Computed values

At the ωB97X-D3(BJ) level, gaseous In(NH2)(NHtBu)2⁻ (doublet, anion of: amidobis(tert-butylamido)indium) shows a Hirshfeld charge on the In atom of 0.23 e, a Hirshfeld charge on the amido ligand of -0.34 e, a least positive Hirshfeld charge on one tert-butylamido ligand of -0.46 e, a most positive Hirshfeld charge on one tert-butylamido ligand of -0.43 e, a Hirshfeld spin population on the In atom of 0.67 and a Hirshfeld spin population on the amido ligand of 0.10.